Calculated properties

formula	space group	case	functional	remark	formation energy [eV/atom]
CoRhAl	P3m1	-	PBEsol	-	-0.24
SnMgO2	-	2D sheet	PBE+D3	doubtful: it includes the strain energy of another functional's geometry	-1.70
Sn3ZnO4	Fmm2	-	r2SCAN+D3(BJ)-ATM	-	-1.34
half-Heusler ZrCoSb	F-43m	-	PBE	-	-0.74
Ho3Co2Si7	Amm2	-	PBE	-	-0.67
CaFeGa4	Pmma	-	PBE	-	-0.30
YScLa2O6	P-3m1	-	PBEsol	-	-3.23
ordered Mg0.25Zn0.75O	Imm2	-	r2SCAN	doubtful: it includes the strain energy of another functional's geometry	-1.95
Zr2NbN3	Immm	-	r2SCAN	doubtful: it includes the strain energy of another functional's geometry	-1.72
ordered W0.5Mo0.5O3	P4/mmm	-	PBEsol	-	-2.02
TaWGe2Si2	C2	-	rSCAN	doubtful: it includes the strain energy of another functional's geometry	-0.09
TiCo2Cu	P3m1	-	r2SCAN	doubtful: it includes the strain energy of another functional's geometry	0.14